crystal	symmetry	theory	shear modulus [GPa]	Young's modulus (Y) [GPa]
Tl5Nb2S4Cl9	#71	r2SCAN+rVV10	10	28